Computed values

aqueous-phase reaction of OH⁻ with GeH2(GeH3)-GeH3 (Ge cluster model) that breaks the Ge-Ge bond, with 3 extra water molecules treated explicitly, 1 mol L⁻¹ etchant, direct pathway involving no adduct by ωB97M-V/C-PCM//B3LYP-D4 (remark: this method missed its lab check; the change with temperature is unreliable; ωB97M-V's barriers for Ge and SiGe are far above those from measured etch rates) => per-bond log10 TST rate (rate in s⁻¹) for 1 M etchant at T = 80 °C -3.6
aqueous-phase Si–O bond scission by H3PO4 + H3O⁺ in the SiO2 model cluster Si(OH)F2-OSiH3, explicit solvation by 3 extra waters, 1 molar etchant in preassociated form, associative channel by LC-ωPBE-D3(BJ)/SMD//B3LYP-D4 (remark: this method missed its lab check; the change with temperature is unreliable) => base-10 logarithm of the per-bond Eyring rate in s⁻¹ at 80 °C and a pre-associated etchant concentration of 1 mol L⁻¹ 3.0, base-10 logarithm of the per-bond Eyring rate in s⁻¹ at 160 °C and a pre-associated etchant concentration of 1 mol L⁻¹ 3.0
aqueous cleavage of the Si-O bond of Si(CH3)3-OSi(OH)3 (a cluster model of a silylated oxide or low-k film) by water (helped by ethylenediamine), with 3 extra explicit water molecules and 1 M etchant, via an associative route by LC-ωPBE-D3(BJ)/SMD//B3LYP-D4 (remark: this method missed its lab check; the change with temperature is unreliable) => per-bond log10 TST rate (rate in s⁻¹) for 1 M etchant at T = 80 °C -1.7
the aqueous cleavage of the Ge-O bond of Ge(OH)3-OSiH3 (a cluster model of SiGe's oxide) by HF2⁻, 3 further explicit waters, etchant at 1 mol/L, associative path by LC-ωPBE-D3(BJ)/SMD//B3LYP-D4 (remark: this method missed its lab check; the change with temperature is unreliable) => per-bond log10 TST rate (rate in s⁻¹) for 1 M etchant at T = 80 °C 4.8